DFT results

With HSE06, we obtain for a chromium interstitial in germanium-I (at the measured lattice, charge +1, spin 5/2, about Td symmetry, nucleus: Ge with 4 Ge at 2.43 to 2.44 Å, 5.01 Å from the atom with the most spin, mean of 4 alike) (remark: the isotropic part lacks core polarization) a ⁷³Ge hyperfine principal value A1 (ordered by increasing magnitude) of -2.29 MHz, a ⁷³Ge principal hyperfine coupling constant of intermediate magnitude of -2.29 MHz and a ⁷³Ge principal hyperfine coupling constant (largest in magnitude) of -2.32 MHz.
With HSE06, we obtain for Zn on Ge's site in rutile GeO2 (space group P42/mnm) (charge -1, spin 1/2, about D2h symmetry, nucleus: Ge with 6 O at 1.84 to 1.93 Å, 2.87 Å from the atom with the most spin, mean of 2 alike) (remark: the isotropic part lacks core polarization) a ⁷³Ge hyperfine principal value A1 (ordered by increasing magnitude) of 12.4 MHz, a ⁷³Ge principal hyperfine coupling constant of intermediate magnitude of 12.7 MHz and a ⁷³Ge principal hyperfine coupling constant (largest in magnitude) of 12.8 MHz.